compound, space group, system, theory, result
magnesium vanadium nitride (Mg₂VN₃), Cmc2₁, "temperature: 300, grain: 20", Boltzmann equation in r2SCAN, "lattice thermal conductivity (κxx + κyy + κzz)/3 at 300 K (r2SCAN, BTE) 34.96 W m⁻¹ K⁻¹; lowest directional κL at 300 K (r2SCAN, phonon BTE) 31.54 W m⁻¹ K⁻¹; κph anisotropy ratio (max/min, 300 K, r2SCAN-BTE) 1.17; ⟨Γ/ω⟩ (phonon BTE, r2SCAN, 300 K) 0.8 %; coherence fraction κC/(κP + κC) at 300 K from r2SCAN BTE calculations 1 %; lattice contribution to the thermal conductivity κ_lat (300 K, 20 nm grains, r2SCAN) 10.3 W m⁻¹ K⁻¹"
La4Ac2O6Te3, I4/mmm, temperature: 300, Boltzmann equation in r2SCAN, "lattice thermal conductivity (κxx + κyy + κzz)/3 at 300 K (r2SCAN, BTE) 6.30 W m⁻¹ K⁻¹; coherence fraction κC/(κP + κC) at 300 K from r2SCAN BTE calculations 3 %"
thallium hafnium selenide (Tl₂HfSe₃), P2₁/m, temperature: 300, Boltzmann equation in r2SCAN+rVV10, "lattice thermal conductivity (κxx + κyy + κzz)/3 at 300 K (r2SCAN, BTE) 0.69 W m⁻¹ K⁻¹"
NbS₂Cl₂, C2/m, temperature: 300, Boltzmann equation in r2SCAN+rVV10, "lattice thermal conductivity (κxx + κyy + κzz)/3 at 300 K (r2SCAN, BTE) 7.25 W m⁻¹ K⁻¹"
calcium scandium sulfide (CaSc₂S₄), Pnma, temperature: 300, Boltzmann equation in r2SCAN, "lattice thermal conductivity (κxx + κyy + κzz)/3 at 300 K (r2SCAN, BTE) 4.84 W m⁻¹ K⁻¹; lowest directional κL at 300 K (r2SCAN) 3.19 W m⁻¹ K⁻¹; κL,max/κL,min (r2SCAN, 300 K) 2.3; r2SCAN average phonon linewidth-to-frequency ratio at 300 K 1.2 %; coherence fraction κC/(κP + κC) at 300 K from r2SCAN BTE calculations 8 %"
lithium beryllium arsenide (LiBeAs), P4/nmm, "temperature: 300, grain: 50", Boltzmann equation in r2SCAN, "lattice thermal conductivity (κxx + κyy + κzz)/3 at 300 K (r2SCAN, BTE) 8.63 W m⁻¹ K⁻¹; lowest directional κL at 300 K (r2SCAN, phonon BTE) 4.81 W m⁻¹ K⁻¹; κph anisotropy ratio (max/min, 300 K, r2SCAN-BTE) 2.19; ⟨Γ/ω⟩ (phonon BTE, r2SCAN, 300 K) 2.9 %; coherence fraction κC/(κP + κC) at 300 K from r2SCAN BTE calculations 2 %; lattice contribution to the thermal conductivity κ_lat (300 K, 50 nm grains, r2SCAN) 5.1 W m⁻¹ K⁻¹"
SmOI, R3̄m, temperature: 300, Boltzmann equation in r2SCAN+rVV10, "lattice thermal conductivity (κxx + κyy + κzz)/3 at 300 K (r2SCAN, BTE) 8.70 W m⁻¹ K⁻¹; lowest directional κL at 300 K (r2SCAN, phonon BTE) 1.40 W m⁻¹ K⁻¹; ratio of the largest to the smallest principal lattice thermal conductivity at 300 K in r2SCAN with van der Waals interactions 8.8; mean fractional phonon linewidth ⟨Γ/ω⟩ at T = 300 K from vdW-corrected r²SCAN 1.3 %; coherence fraction κC/(κP + κC) at 300 K from r2SCAN BTE calculations 1 %"
cesium copper silver phosphide (Cs₄CuAgP₂), C2/m, temperature: 300, Boltzmann equation in r2SCAN, "lattice thermal conductivity (κxx + κyy + κzz)/3 at 300 K (r2SCAN, BTE) 0.65 W m⁻¹ K⁻¹"
YOBr, R3̄m, temperature: 300, Boltzmann equation in r2SCAN+D4, "lattice thermal conductivity (κxx + κyy + κzz)/3 at 300 K (r2SCAN, BTE) 10.53 W m⁻¹ K⁻¹; lowest directional κL at 300 K (r2SCAN, phonon BTE) 1.18 W m⁻¹ K⁻¹; κph anisotropy ratio (max/min, 300 K, r2SCAN-BTE) 12.90; ⟨Γ/ω⟩ (phonon BTE, r2SCAN, 300 K) 1.2 %; coherence fraction κC/(κP + κC) at 300 K from r2SCAN BTE calculations 1 %"